Computed values

compound	space group	system	measured	method	result
MgIr2In	P4/mmm	neutral H interstitial, 32-atom cell	-	hybrid DFT (HSE06)	average DOS within approximately ±0.4 eV of the Fermi level 0.209 states/eV per atom
TiPtTe4	P-3m1	neutral tellurium-site vacancy (next to 3 Pt), 24-atom cell	-	r2SCAN+D3(BJ)	average DOS within approximately ±0.4 eV of the Fermi level 0.518 states/eV per atom
Ti2Al	P-62m	-	-	DFT (LDA)	average DOS within approximately ±0.4 eV of the Fermi level 0.894 states/eV per atom
Nb3Ru4In	R-3m	cobalt dopant on a ruthenium site (next to 1 In, 7 Nb and 6 Ru), 1 in 16	-	HSE12s	average DOS within approximately ±0.4 eV of the Fermi level 0.372 states/eV per atom
L10 manganese aluminum	-	-	MnAl (τ, P4/mmm): ordered moment = 1.94 μB (for Mn)	hybrid DFT (HSE06)	average DOS within approximately ±0.4 eV of the Fermi level 0.381 states/eV per atom; degree of spin polarisation around E_F -44.11 %; highest spin magnetic moment among all atomic sites 3.885 μB
LaY5Sb6	C2/m	-	-	DFT (r2SCAN)	average DOS within approximately ±0.4 eV of the Fermi level 0.122 states/eV per atom
Sr2AuGa4Ge3	P-4m2	silver dopant on a gold site, 1 in 4	-	DFT (r2SCAN)	average DOS within approximately ±0.4 eV of the Fermi level 0.293 states/eV per atom
ordered Pd3PtZn0.5Cd1.5	I4mm	-	-	DFT-PBEsol	average DOS within approximately ±0.4 eV of the Fermi level 0.750 states/eV per atom; polycrystalline shear modulus in the Voigt-Reuss-Hill approximation 57.79 GPa; Young's modulus (Voigt–Reuss–Hill average) 155.9 GPa; Poisson's ratio from the Hill-averaged bulk and shear moduli 0.349; longitudinal wave velocity of the polycrystalline aggregate 4.404 km/s; transverse elastic wave velocity in the polycrystal 2.119 km/s
Ti5Co2	P-1	Ta substituting for Ti (12-fold site), 1 in 20	-	DFT (r2SCAN)	average DOS within approximately ±0.4 eV of the Fermi level 0.874 states/eV per atom
InGa5N5As	Cm	tin dopant on a gallium site (site 2 of 5), 1 in 15	-	r2SCAN+D3(BJ)+SOC	average DOS within approximately ±0.4 eV of the Fermi level 0.068 states/eV per atom
1T-vanadium disulfide	-	tellurium dopant on a vanadium site, 11.1% Te	-	rVV10	average DOS within approximately ±0.4 eV of the Fermi level 0.676 states/eV per atom; degree of spin polarisation around E_F 5.05 %; net spin magnetic moment per cell 1.519 μB; highest spin magnetic moment among all atomic sites 0.526 μB
γ-molybdenum monocarbide	-	gadolinium dopant on a molybdenum site, 1 in 18	-	DFT-PBEsol	average DOS within approximately ±0.4 eV of the Fermi level 0.347 states/eV per atom; degree of spin polarisation around E_F -0.92 %; net spin magnetic moment per cell 7.182 μB; highest spin magnetic moment among all atomic sites 6.805 μB
ordered Y2Si0.5Ge0.5S	I-4m2	-	-	DFT (LDA)	average DOS within approximately ±0.4 eV of the Fermi level 0.276 states/eV per atom
Y2CuSe	R-3m	lanthanum dopant on an yttrium site, 1 in 14	-	r2SCAN+SOC	average DOS within approximately ±0.4 eV of the Fermi level 0.708 states/eV per atom
MgAu6	P4/mmm	-	-	LDA (VWN)	average DOS within approximately ±0.4 eV of the Fermi level 0.283 states/eV per atom
Ta7Nb9	Pm-3m	neutral Ta vacancy (site 2 of 3), 32-atom cell	-	hybrid DFT (HSE06)	average DOS within approximately ±0.4 eV of the Fermi level 0.969 states/eV per atom